{"formula": "Pb3ZnS4", "sg": "R-3m", "case": "at 6 GPa", "xc": "r2SCAN+SOC", "average volume per atom [A^3/atom]": 21.8}
{"formula": "intermetallic Fe2Ga", "sg": "Cmmm, No. 65", "xc": "PET-OMat-S (machine-learned potential)", "average volume per atom [A^3/atom]": 12.7}
{"formula": "KLaTi2O6", "sg": "Pmm2", "xc": "PBE", "average volume per atom [A^3/atom]": 12.3}
{"formula": "ordered W0.375Mo0.625N", "sg": "P-3m1, No. 164", "xc": "PBEsol", "average volume per atom [A^3/atom]": 9.9}